At the ωB97X-D3(BJ) level, gaseous GaCl(NH3)⁻ (doublet, in loosely held pieces, anion of: amminechlorogallium) (remark: the ion is at best metastable) shows a Hirshfeld charge on the Ga atom of -0.46 e, a Hirshfeld charge on the Cl atom of -0.48 e, a Hirshfeld spin population on the Ga atom of 0.90 and a Hirshfeld spin population on the Cl atom of 0.06.